Simulation summary

| Crystal | Symmetry | Theory | Result |
|---|---|---|---|
| BiFeSb₁₄Te₂₄ | Cm | r²SCAN+rVV10 | magnetic moment per atom 0.00 μB per atom |
| Ca7Ce8Re8InH48 | F-43m | HSE06 hybrid DFT | computed band-gap energy 0.32 eV |
| La3BeAlS7 | P63 | r2SCAN meta-GGA | formation energy -2.07 eV per atom |
| Mg₂Ga₂Se₄S | P3̄m1 | r²SCAN+rVV10 | shear elastic modulus 23 GPa; tensile modulus 58 GPa |